Computed values

- GeS, 2D form: HSE06@PBE ionization energy 5.58 eV
- tetragonal As₂HfMg (I4̄2d, No. 122): PET-OMat-S (machine-learned potential) energy of formation -0.49 eV/atom
- trigonal GeSnZr₂ (P3m1, No. 156): DFT (r2SCAN) (remark: doubtful: it includes the strain energy of another functional's geometry) energy of formation 0.01 eV/atom
- Sb₂Se₂Te, 2D form, uniaxial strain of +2.25% in the sheet plane, transverse to the shortest primitive vector: PET-MAD-S 1.6 (machine-learned potential) energy relative to the unstrained cell 2.521 meV/atom, uniaxial stress, positive in tension 1.176 N/m
- monoclinic CoFeNi (P2/m, No. 10), uniaxial strain ∥ [001]: +0.8%: EAM (force field) volume 11.3 Å³/atom
- Ti4O5 (I4/m): DFT (PBE) lattice constant a 6.641 Å, lattice constant c 4.177 Å, density 4.895 g/cm³, mean distance to the nearest neighbour 2.048 Å; vs expt.: a = 6.632, c = 4.156 Å (tetragonal, phase stable below 720 C, X-ray diffraction)
- IrNiCu4Ga4 (P4mm): SevenNet-l3i5 (machine-learned potential) volume 13.3 Å³/atom
- trigonal PtSSe₃V (P3m1, No. 156), +1.6% (0001) biaxial strain: DFT (LDA) density of states within about 0.2 eV of the Fermi level 0.428 states/eV per atom, spin polarisation near the Fermi level 71.59 %, largest spin moment on one atom 1.184 μB